First-principles data

- In$_4$Al$_2$PSb$_5$ (P3m1, #156), (0001) in-plane biaxial strain of +1.5%: r²SCAN volume 32.3 Å³/atom